According to r²SCAN+D3(BJ), the (100) face of CaRhSiN (space group P4/nmm) (7.7 Å film) has a work function of 3.59 eV.
At the r²SCAN+rVV10 level, Hf substituting for Sc in CaMgScIn (space group F-43m) (1 in 8) shows a substitution energy of 1.23 eV.
According to WC, the neutral bismuth self-interstitial in ordered Rb₀.₅K₀.₅SnBi (space group P3m1) (24-atom cell, from the pure elements) (remark: doubtful: it includes the strain energy of another functional's geometry) has a formation energy of 0.98 eV.
At the GAM level, a neutral Ba vacancy (site 1 of 2) in Ba3Sc2HfO9 (space group P-3m1) (30-atom cell) shows a density of states within about 0.4 eV of the Fermi level of 0.994 states/eV per atom.
According to PBEsol, a neutral B vacancy in GaAl2BAs4 (space group Pmm2) (64-atom cell, from the pure elements) has a formation energy of 1.34 eV.
At the rVV10 level, ordered SnTe₁.₅S₀.₅ (space group Fmm2) shows a bulk modulus of 28 GPa.
At the HSE06 level, the (112̄0) face of ordered Cd₀.₂₅Zn₀.₇₅S (space group R3m) (3.9 Å film) shows an ionization potential of 6.84 eV.
At the DD-PBE0 level, antimony at the tin position in MgTl₂SnS₄ (magnesium thallium tin sulfide) (space group I4̄2m) (1 in 4) (remark: doubtful) shows a theoretical widest gap near the Fermi level of 0.727 eV.
According to r2SCAN, the (100) face of Ti-Ta-Cu compound TiTaCu (space group P4/nmm) (9.5 Å film) has a work function of 3.59 eV.
At the r2SCAN level, Y₂Se₃ (yttrium selenide) (space group R3̄c) shows a hole mass (harmonic mean over directions) of 0.506 m_e.
At the MACE-MPA-0+D3(BJ) (machine-learned potential) level, ordered Mg₁.₅Zn₀.₅BiSbN₄ (space group P1) (remark: doubtful: it relaxed to a cell whose proportions differ from the given one's by over 8%) shows a shear modulus (Hill average) of 36.14 GPa, a Young's modulus (Hill average) of 98.51 GPa, a highest zone-centre vibration of the computed cell of 596.0 cm⁻¹, an energy of mixing from Mg2BiSbN4 and Zn2BiSbN4 in the Pmn21 structure of -0.396 meV/atom, a Poisson's ratio (Hill average) of 0.363 and a longitudinal speed of sound in a polycrystal of 5.146 km/s.
At the SevenNet-l3i5 (machine-learned potential) level, TiCu2Ge (space group P4/mmm) shows an elastic constant C44 of 53.38 GPa and a Poisson's ratio (Hill average) of 0.347.